DFT results

| formula | space group | system | theory | remark | result | experimental value |
|---|---|---|---|---|---|---|
| In2AuNi2 | P4/mbm | - | PET-OMat-S (machine-learned potential) | - | formation energy -0.1 eV per atom | - |
| Ga2PdIrLa | P4/nmm | neutral Ga vacancy (VGa) (5-fold site), 30-site supercell | PBEsol | - | mean density of states in a window of roughly ±0.4 eV centred on EF 0.634 states/eV per atom | - |
| cadmium diarsenide | I4_122 | Mn on the Cd site (MnCd), 1-in-16 replacement | LDA | - | M_tot per cell 5 μB; largest local magnetic moment (spin contribution) 4.318 μB | - |
| In2AgSr | R-3m | - | r²SCAN | - | formation energy -0.4 eV per atom | - |
| Cd2BeO3 | Cmc2_1 | - | GW (G0W0@r2SCAN) | - | calculated widest band gap in the vicinity of the Fermi level 1.927 eV; calculated HOMO-LUMO energy gap ΔEHL 1.927 eV | - |
| CuCo4Ta | F-43m | neutral Cu-on-Co antisite defect (CuCo), relative to the pure elements, supercell of 24 atoms | r²SCAN | - | E_f 0.3 eV | - |
| Ba2Au5As3 | C222 | Pb substituting for Au (site 4 of 4), 1 in 15 | r²SCAN | - | mean density of states in a window of roughly ±0.4 eV centred on EF 0.344 states/eV per atom | - |
| Nb5Ta4Hf | P4/mmm | (101) surface, d_slab = 6.4 Å | HSE06 | - | calculated energy band gap 0.0 eV | - |
| Ti5In2N3 | R-3m | Ga substituting for In, 1 in 8 | r²SCAN | - | a-axis lattice constant 3.051 Å; unit-cell edge length c 49.09 Å; average of the 12 shortest interatomic distances from the doping site 2.984 Å; atomic volume change ΔΩ/Ω0 -1.026 % | - |
| AlHf4C2Se | P-6m2 | (11-20) surface, d_slab = 5.0 Å | LDA | - | mean density of states in a window of roughly ±0.2 eV centred on EF 0.612 states/eV per atom | - |
| CuTbSi | P6_3/mmc | - | optPBE-vdW | - | mean density of states in a window of roughly ±0.4 eV centred on EF 1.830 states/eV per atom; spin polarisation near the Fermi level -77.77 %; largest local magnetic moment (spin contribution) 5.735 μB | ordered moment 8.7 μB (Ni2In type, for Tb) |
| Al6CuAg | Fm-3m | neutral Al vacancy (VAl), relative to the pure elements, supercell of 32 atoms | HSE06 | doubtful: it includes the strain energy of another functional's geometry | E_f 0.3 eV | - |
| WTi3 | Cmcm | (001) surface, d_slab = 6.6 Å | r²SCAN | - | mean density of states in a window of roughly ±0.2 eV centred on EF 1.498 states/eV per atom | - |
| CuZrGe2 | P4/nmm | Ag on the Cu site (AgCu), 1-in-8 replacement | HSE06 | - | mean density of states in a window of roughly ±0.4 eV centred on EF 0.323 states/eV per atom | - |
| SnLu2GeO7 | Imma | - | HSE06 | doubtful: it includes the strain energy of another functional's geometry | ΔH_mix relative to Lu2Sn2O7 (Fd-3m) and Lu2Ge2O7 (Fd-3m) 3.510 meV per atom | - |
| Fe6ScGe4 | R-3m | - | PET-OMat-S (machine-learned potential) | not the ground state | bulk modulus B0 127 GPa | - |
| MnAl2Ge | Cmcm | (001) surface, 11.8 Å film | PBEsol | - | specific surface energy 1.7 J/m2 | - |
| SrAu2Ge2 | Cmme | Al substituting for Ge (4-fold site), 1 in 12 | r²SCAN | - | mean density of states in a window of roughly ±0.4 eV centred on EF 0.377 states/eV per atom | - |
| GaHgTeI | - | 2D sheet | PBEsol | - | calculated widest band gap in the vicinity of the Fermi level 1.706 eV; calculated HOMO-LUMO energy gap ΔEHL 1.706 eV | - |
| zinc metastannate | R32 | - | PBEsol | - | formation energy -1.6 eV per atom | - |
| Hg2STe | I-42d | Br substituting for S, 1 in 8 | PET-MAD-S 1.6 (machine-learned potential) | - | substitution energy E_sub -0.6 eV | - |
| Nb3S4 | P63/m | Br substituting for S (6-fold site), 4.17% Br | r²SCAN | - | a-axis lattice constant 9.716 Å; unit-cell edge length c 3.390 Å; average of the 6 shortest interatomic distances from the doping site 2.737 Å; atomic volume change ΔΩ/Ω0 1.604 % | - |
| Co2CaP2 | - | slab model of the (100) surface, ≈8-Å-thick layer, indices in the ordered crystal's lattice basis | r²SCAN | - | calculated energy band gap 0.0 eV | - |
| double perovskite BiLuSr2O6 | - | (010) surface, d_slab = 11.9 Å | r2SCAN+D4 | - | electron affinity 4.5 eV | - |
| SnInAg3AuNi6 | P3m1 | - | r²SCAN | - | calculated density 9.639 g/cm³; average nearest-neighbor distance 2.548 Å; a-axis lattice constant 4.970 Å; unit-cell edge length c 8.910 Å; mean bond length at the In site for 9-fold coordination 2.702 Å; mean bond length at the Sn site for 9-fold coordination 2.808 Å | - |
| SnGeSe4 | C2/c | 2D sheet, N = 2 layers | HSE12 | - | calculated direct band gap 1.325 eV | - |
| InSc3Mg | Cmcm | (001) surface, d_slab = 9.3 Å | BEEF-vdW | - | work function Φ 3.7 eV | - |
| TeAsI | C2/m | Se on the As site (SeAs), 1-in-12 replacement | rVV10 | doubtful | substitution energy E_sub 0.7 eV | - |
| TiMnAgS4 | Imma | neutral Ti-on-Mn antisite defect (TiMn), relative to the pure elements, supercell of 28 atoms | SevenNet-0 (machine-learned potential) | - | E_f -2.4 eV | - |
| AuCs4HCl2 | P2/m | O on the Cl site (OCl) (site 1 of 2), 1-in-8 replacement | LDA | doubtful: it includes the strain energy of another functional's geometry | substitution energy E_sub 3.2 eV | - |
| NiRhMo2 | Pmmm | (110) surface, d_slab = 11.0 Å | PBEsol | - | mean density of states in a window of roughly ±0.2 eV centred on EF 1.019 states/eV per atom | - |
| GaCuPdIr | F-43m | (110) surface, d_slab = 4.2 Å | BEEF-vdW | - | mean density of states in a window of roughly ±0.2 eV centred on EF 0.782 states/eV per atom | - |